Computed values

compound, symmetry, case, theory, result
SnZnP14, No. 62, +3% axial strain along [010] at fixed cross-section, PBEsol, energy relative to the unstrained structure 9.019 meV per atom; uniaxial tensile stress (negative in compression) 4.823 GPa
Al4MgCa, No. 216, -, PBEsol, unit cell dimension a 7.807 Å; volumetric mass density 2.405 g/cm3; average distance from each atom to its closest neighbor 2.918 Å
SbAlPAs, R3m, -, HSE06, calculated E_g 0.00 eV
TiCdInCl6, No. 149, -, r2SCAN, elastic tensor component C44 7.99 GPa; maximum local spin moment 0.895 μ_B; isotropic Poisson ratio (VRH) 0.331; polycrystalline longitudinal elastic wave velocity v_l 3.015 km/s; shear sound speed (polycrystalline) 1.515 km/s; θ_D from elastic constants 165.1 K